First-principles data

non-crystalline In-Ga oxide of metal composition In:Ga = 3:1, O atom (neighbours Ga at 1.84 Å (which has 4 O), In at 2.16 Å (6 O), In at 2.18 Å (6 O), In at 2.52 Å (6 O)), defect-free, quenched sample 5, 1 eV broadening, energy scale calibrated to ZnO's measured peak by r2SCAN with half a core hole (remark: not checked against measurements; a learned potential made the glass) → O K-edge XAS peak cross-section (1st of 3 peaks) 1.19 Mb, absolute height of the 2nd of 3 peaks in the oxygen K-edge absorption spectrum 1.09 Mb, O K-edge XAS peak height (absolute cross section, 3rd of 3 peaks) 0.65 Mb
a-In–Ga–Zn–O with cation ratio In:Ga:Zn = 2:1:2, O atom (neighbours Ga at 1.83 Å (which has 4 O), Ga at 1.93 Å (5 O), In at 2.30 Å (5 O), In at 2.58 Å (7 O)), defect-free, quenched sample 5, 1 eV broadening, energy scale calibrated to ZnO's measured peak by r2SCAN with half a core hole (remark: not checked against measurements; a learned potential made the glass) → O K-edge XAS peak cross-section (1st of 4 peaks) 1.07 Mb, absolute height of the 2nd of 4 peaks in the oxygen K-edge absorption spectrum 1.02 Mb, O K-edge XAS peak height (absolute cross section, 3rd of 4 peaks) 0.92 Mb, σ_peak (O K-edge, peak 4 of 4) 0.81 Mb
non-crystalline In-Ga oxide of metal composition In:Ga = 1:2, mean spectrum of 8 random O atoms, defect-free, quenched sample 7, 1 eV broadening, energy scale calibrated to ZnO's measured peak by LAK with a full core hole on r2SCAN geometries (remark: not checked against measurements; a learned potential made the glass) → peak photoabsorption cross section in the single-peaked O K-edge spectrum 0.95 Mb
non-crystalline In-Ga oxide of metal composition In:Ga = 2:1, O atom (neighbours Ga at 1.86 Å (which has 4 O), In at 2.11 Å (5 O), In at 2.11 Å (6 O); 2.78 Å from the defect) at an O vacancy (charge +2; the missing O was bonded to 3 In and 1 Ga; nearest metals In at 2.4 Å, Ga at 2.5 Å, In at 2.5 Å, In at 2.6 Å and Ga at 3.3 Å), 1 eV broadening, energy scale calibrated to ZnO's measured peak by r2SCAN with a full core hole (remark: not checked against measurements; a learned potential made the glass; includes a lasting rearrangement of the glass) → O K-edge XAS peak cross-section (1st of 4 peaks) 1.04 Mb, absolute height of the 2nd of 4 peaks in the oxygen K-edge absorption spectrum 0.71 Mb, O K-edge XAS peak height (absolute cross section, 3rd of 4 peaks) 0.84 Mb, σ_peak (O K-edge, peak 4 of 4) 0.54 Mb
non-crystalline In-Zn oxide of metal composition In:Zn = 2:1, O atom (neighbours Zn at 1.93 Å (which has 4 O), Zn at 2.07 Å (3 O), In at 2.16 Å (6 O), In at 2.41 Å (6 O); 3.54 Å from the defect) at an O vacancy (charge 0; the missing O was bonded to 1 In and 2 Zn; nearest metals Zn at 1.7 Å, In at 1.8 Å, Zn at 2.4 Å, In at 3.5 Å and In at 3.5 Å), 1 eV broadening, energy scale calibrated to ZnO's measured peak by r2SCAN with half a core hole (remark: not checked against measurements; a learned potential made the glass; includes a lasting rearrangement of the glass) → O K-edge XAS peak cross-section (1st of 2 peaks) 1.33 Mb, absolute height of the 2nd of 2 peaks in the oxygen K-edge absorption spectrum 0.60 Mb
a-In–Ga–Zn–O with cation ratio In:Ga:Zn = 1:1:4, O atom (neighbours Ga at 1.86 Å (which has 4 O), Zn at 1.95 Å (4 O), Zn at 1.95 Å (4 O)), defect-free, quenched sample 5, 1 eV broadening, energy scale calibrated to ZnO's measured peak by r2SCAN with a full core hole (remark: not checked against measurements; a learned potential made the glass) → O K-edge XAS peak cross-section (1st of 2 peaks) 0.99 Mb, absolute height of the 2nd of 2 peaks in the oxygen K-edge absorption spectrum 1.04 Mb
non-crystalline Ga-Zn oxide of metal composition Ga:Zn = 5:1, O atom (neighbours Ga at 1.83 Å (which has 4 O), Ga at 1.87 Å (4 O), Ga at 1.99 Å (5 O)), defect-free, quenched sample 4, 1 eV broadening, energy scale calibrated to ZnO's measured peak by r2SCAN with half a core hole (remark: not checked against measurements; a learned potential made the glass) → O K-edge XAS peak cross-section (1st of 3 peaks) 1.15 Mb, absolute height of the 2nd of 3 peaks in the oxygen K-edge absorption spectrum 0.91 Mb, O K-edge XAS peak height (absolute cross section, 3rd of 3 peaks) 0.53 Mb
amorphous Ga2O3, O atom (neighbours Ga at 1.82 Å (which has 4 O), Ga at 1.84 Å (5 O), Ga at 2.34 Å (4 O); 2.8 Å from the defect) at an O vacancy (charge 0; the missing O was bonded to 3 Ga; nearest metals Ga at 1.7 Å, Ga at 1.7 Å, Ga at 2.1 Å, Ga at 3.1 Å and Ga at 3.2 Å), 1 eV broadening, energy scale calibrated to ZnO's measured peak by r2SCAN with half a core hole (remark: not checked against measurements; a learned potential made the glass) → O K-edge XAS peak cross-section (1st of 3 peaks) 1.08 Mb, absolute height of the 2nd of 3 peaks in the oxygen K-edge absorption spectrum 1.21 Mb, O K-edge XAS peak height (absolute cross section, 3rd of 3 peaks) 0.90 Mb